- orthorhombic LaInO$_{3}$: DFT-r2SCAN κ$_{lat}$ along the a axis at 300 K from the phonon Boltzmann equation in r2SCAN 3.94 W/m·K, b-axis κ$_{l}$ at T = 300 K obtained by solving the BTE with the r²SCAN functional 3.87 W/m·K, c-axis κ$_{lat}$ at 300 K from first-principles Boltzmann transport (r²SCAN) 3.92 W/m·K, phonon mean free path at 50% cumulative lattice thermal conductivity at 300 K (BTE, r2SCAN) 37.1 nm, r2SCAN-BTE orientationally averaged lattice thermal conductivity at 300 K in the isotopically pure limit 3.92 W/m·K, 4-phonon to total scattering rate ratio for heat-carrying modes (phonon BTE, r2SCAN, 300 K) 12.2 %
- monoclinic KNb$_{3}$O$_{8}$ in P2$_{1}$/c, monoclinic: HSEsol theoretical band gap 4.52 eV; vs observed: KNb3O8 (Cmcm): optical gap 3.06 eV (solid-state synthesis, photocatalyst powder)